6L WSe₂ with layer sequence AbA–BcB–CaC–BcB–AbA–BcB (bottom to top), bottom-up stacking notation, uppercase anions by HSE06 on r2SCAN+rVV10 geometries (remark: not checked against measurements) => calculated band gap 1.6 eV
amorphous indium zinc oxide with an atomic In:Zn ratio of 1:1, Zn atom (bonded to 5 O; to 4 O without the defect; 2.62 Å from the defect) at interstitial H (charge +1; as a hydroxyl; nearest metals Zn at 2.5 Å, Zn at 2.6 Å, Zn at 2.6 Å, In at 2.6 Å and In at 2.8 Å) by HSE06 on r2SCAN geometries (remark: such values missed their lab check; a learned potential made the glass) => quadrupole coupling C_Q of ⁶⁷Zn 13.5 MHz
Ga vacancy holding 2 added H near the Al₂SiO₅-on-GaN(0001) interface, at a depth of 3.5 Å in GaN, measured from interface 1 between its Ga face (0001) and Al₂SiO₅ by TASK (remark: one site in one model; a metastable level in HSE06; includes a wider rearrangement of the stack; an unsure charge correction; the same calculation in HSE06 missed its lab check) => transition level above valence band of GaN (+3/+2) 1.44 eV
fluorinated rutile SnO₂(110) surface with F coverage of 9.3 nm⁻², reaction Sn* + 4 F* + 2 THF(g) → Sn vacancy + SnF4(THF)2(g) at a top Sn atom (originally bonded to 5 O and 1 F), 1.29 nm² slab cell by RPBE//r2SCAN+rVV10 (remark: not checked against measurements; sensitive to the slab's thickness) => overall reaction energy per atom removed 1.90 eV
gallium arsenide (GaAs), vacancy-C pair (v_As–C_As), charge +1, spin 1/2, about Cs symmetry, nucleus: Ga with 3 As at 2.44 to 2.45 Å, with the most spin by r2SCAN on HSE06 geometries (remark: this charge is never the stable one; the isotropic part lacks core polarization; in a test radical the isotropic part was over 25% off the all-electron value) => isotropic ⁶⁹Ga hyperfine coupling a 618 MHz, axial ⁶⁹Ga hyperfine coupling b (A∥ = a + 2b) 66.5 MHz
O vacancy in amorphous In–Ga–Sn–O with a cation ratio In:Ga:Sn of 1:1:1, site average by HSE06 (remark: a learned potential made the glass; not checked against measurements) => lowest single-hop barrier (charge +2, the vacancy moves) 0.79 eV
aqueous cleavage of the Si-F bond of Si(SiH3)3-F (a cluster model of silicon after a halogen's etch) by HO2⁻ (keeping its O-O bond), with 3 extra explicit water molecules and 1 M etchant, via an associative route by ωB97M-V/SMD//B3LYP-D4 (remark: this method missed its lab check; another of the molecules may react from a side branch more easily) => gas-phase electronic part of the Gibbs energy barrier at 25 °C 24.9 kJ/mol, continuum solvation part of the Gibbs energy barrier at 25 °C 6.7 kJ/mol, zero-point part of the Gibbs energy barrier at 25 °C 0.1 kJ/mol, thermal enthalpy part of the Gibbs energy barrier at 25 °C -2.3 kJ/mol, entropic (-TΔS) part of the Gibbs energy barrier at 25 °C 6.0 kJ/mol
baddeleyite-type HfO₂, Y-C pair (Y_Hf–C_O), charge +2, spin 1/2, on the O site with 3 Hf at a mean 2.08 Å, about C1 symmetry, nucleus: Hf with 6 O at 2.03 to 2.28 Å and 1 C at 2.52 Å, 2.52 Å from the atom with the most spin by HSE06 (remark: the isotropic part lacks core polarization) => isotropic ¹⁷⁷Hf hyperfine coupling a 62.2 MHz, axial ¹⁷⁷Hf hyperfine coupling b (A∥ = a + 2b) 6.57 MHz
a-In–Ga–Zn–O with cation ratio In:Ga:Zn = 3:1:2, O atom (bonded to 2 In and 2 Zn; 3.07 Å from the defect) at an O vacancy holding two H (charge +2; as one H on metal and a hydroxyl; the missing O was bonded to 1 In and 2 Zn; nearest metals Zn at 1.9 Å, Zn at 2.0 Å, In at 2.1 Å, In at 3.3 Å and Ga at 3.4 Å) by r2SCAN (remark: not checked against measurements; a learned potential made the glass; without the cell's charged background, about 0.2 eV higher per unit of positive charge; with the core hole its sign may differ) => initial-state O 1s binding-energy shift (relative to its element's mean in the defect-free film) 0.24 eV, initial-state O 1s binding-energy shift (relative to the same atom without the defect) 0.27 eV
T-phase (P42/nmc) HfO₂ (101) film with 6 layers of metal ions and vacuum on both sides, indexed on a 3.6 × 3.6 × 5.2 Å cell, with 2 H2O taken up on each face, doped with 1 La for Hf and 1 interstitial H per 45 Å² cell, dopants in the middle layers by r2SCAN+rVV10 (remark: not checked against measurements; sensitive to the arrangement of H) => mean change on doping in the bond vectors of cation layer 1 (counted from the face with the higher vacuum level before doping) 0.05 Å, mean change on doping in the bond vectors of cation layer 2 (counted from the face with the higher vacuum level before doping) 0.12 Å, mean change on doping in the bond vectors of cation layer 3 (counted from the face with the higher vacuum level before doping) 0.24 Å, mean change on doping in the bond vectors of cation layer 4 (counted from the face with the higher vacuum level before doping) 0.36 Å, mean change on doping in the bond vectors of cation layer 5 (counted from the face with the higher vacuum level before doping) 0.12 Å, mean change on doping in the bond vectors of cation layer 6 (counted from the face with the higher vacuum level before doping) 0.05 Å
Zn4SeS3 (P-43m), Si on S's site, an ordered alloy by DD-RSH-CAM (remark: a further charge may be stable) => highest stable charge 4 e, lowest stable charge -2 e
(11̄02)-oriented α-Al₂O₃ with a hydroxylated surface (4.1 terminal and 4.1 bridging OH sites/nm²), band of the bend of OH bonded to three Al (the 2nd highest in wavenumber of 4 such; one mode per cell) at the reacting site after the step O-H* + HfCl4 → O-HfCl3* + HCl, 1.2 nm² per periodic cell by rev-vdW-DF2 (remark: such values missed their lab check in r2SCAN+rVV10; the product may have lower forms) => harmonic wavenumber 1105 cm-1
a-In–Ga–Zn–O with cation ratio In:Ga:Zn = 3:2:1, O atom (bonded to 1 In, 1 Ga and 1 Zn; 2.52 Å from the defect) at interstitial H (charge +1; as a hydroxyl; nearest metals Ga at 2.4 Å, Zn at 2.7 Å, In at 2.7 Å, Ga at 2.8 Å and In at 3.2 Å) by LAK on r2SCAN geometries (remark: such values missed their lab check; a learned potential made the glass) => quadrupole coupling C_Q of ¹⁷O 4.52 MHz
otherwise clean silicon (001)-(2×1) surface, reaction SnCl3* → SnCl2* + Cl* (decomposition of an adsorbed fragment; the group's Cl moves to a surface Si atom that is three or more bonds from its site, and its Sn atom bonds to a surface Si atom that is three or more bonds from its site) at the two atoms of one dimer (Si-SnCl3 and Si-Cl), in-plane supercell area 2.36 nm² by r2SCAN+rVV10 (remark: this method missed its lab check on barriers; a higher saddle may lie on the way; may be too high, as neighbouring dimers tilt alike at a saddle; the saddle covers only a later part of the step; the surface rearranged as it relaxed) => activation barrier (from the start of the path) 0.10 eV, overall barrier (largest rise from any state to a later one) 0.10 eV
(111) face of TiN with a full O adlayer, one-third H-capped, occupying the positions of the missing next N layer, C atom (in C11H24HfN3, which has no bond to the surface; bonded to 3 H and N; one of 6 alike) of reacted HfCp(NMe2)3 (turned into C11H24HfN3 (with H from the slab, with no bond to the surface)), adsorbed at an areal density of 0.62/nm² by r2SCAN+rVV10 (remark: an idealized termination; other products may be lower) => bond length C-H 1.09 Å, bond length C-N 1.49 Å, height above the adsorbate-free surface's top heavy atom 2.8 Å
GaF₃ (011̄2) facet at its site of sixfold coordination, reaction Ga* + 3 F* + C2H6(g) → Ga vacancy + GaF2(C2H5)(g) + HF(g) at a top Ga atom (originally bonded to 6 F), 2.01 nm² slab cell by rev-vdW-DF2//r2SCAN+rVV10 (remark: r2SCAN+rVV10 missed its lab check on which materials etch) => overall reaction energy per atom removed 4.12 eV